Q: What does GGA-PBEsol give for Al2Ga2PAs3 (R3m)?
A: The formation energy is -0.4 eV/atom.